First-principles data

* Pb3Ga2I8 (space group C2/m): r2SCAN+rVV10 Pb 6s orbital occupancy per atom 2.0, centroid of the occupied Pb 6s PDOS (E_VBM = 0) -7.17 eV, Pb 6p orbital occupancy per atom 1.6, Ga 4s orbital occupancy per atom 2.0, centroid of the occupied Ga 4s PDOS (E_VBM = 0) -3.52 eV, Ga 4p orbital occupancy per atom 1.0
* C16H13N3O5 (space group P21): r2SCAN+rVV10 N 2p orbital occupancy per atom 2.2, centroid of the occupied N 2p PDOS (E_VBM = 0) -7.13 eV